At the evGW0@PBEsol level, trigonal Mg1 S4 Se2 Zn5 (P3m1) (at 4 GPa) shows a computed minimum direct band gap of 3.131 eV.
According to sX-LDA, monoclinic C7H6N2 (P21) (at 0.5 GPa) has a computed minimum direct band gap of 4.070 eV.